DFT results

[r2SCAN meta-GGA] wolframite-type InO4Ta: ρ_calc = 8.22 g/cm3, ΔE vs. competing phases = -59 meV per atom, cohesive energy per atom = 6.22 eV atom⁻¹
[r2SCAN meta-GGA] Ag16Cu8NiO32P7 (P1, No. 1): ρ_calc = 6.14 g/cm3, ΔE vs. competing phases = 99 meV per atom, cohesive energy per atom = 4.21 eV atom⁻¹
[r2SCAN meta-GGA] Ba3Mo2O8 (C2/c, No. 15): ρ_calc = 5.45 g/cm3, ΔE vs. competing phases = 79 meV per atom, cohesive energy per atom = 5.76 eV atom⁻¹
[r²SCAN+rVV10] K16PoS16Se7Si8 (Cm, No. 8): ρ_calc = 2.59 g/cm3, ΔE vs. competing phases = 12 meV per atom, cohesive energy per atom = 3.80 eV atom⁻¹
[r2SCAN meta-GGA] Y2Cu2Pb (Cmmm): ρ_calc = 7.79 g/cm3, ΔE vs. competing phases = 43 meV per atom, cohesive energy per atom = 4.21 eV atom⁻¹, electronic DOS g(E_F) = 0.66 per eV per atom
[r²SCAN+D4] 4Ha-Se2Ta: ρ_calc = 8.28 g/cm3, ΔE vs. competing phases = -72 meV per atom, electronic DOS g(E_F) = 0.45 per eV per atom; vs observed: density = 8.665 g/cm³ (4Ha)
[r2SCAN meta-GGA] CdGeRh2 (Fm-3m, No. 225): ρ_calc = 10.82 g/cm3, ΔE vs. competing phases = 141 meV per atom, cohesive energy per atom = 4.22 eV atom⁻¹, electronic DOS g(E_F) = 0.61 per eV per atom
[r2SCAN meta-GGA] Y4SnS2 (Cmcm): ρ_calc = 5.10 g/cm3, ΔE vs. competing phases = 25 meV per atom, cohesive energy per atom = 5.27 eV atom⁻¹, electronic DOS g(E_F) = 0.71 per eV per atom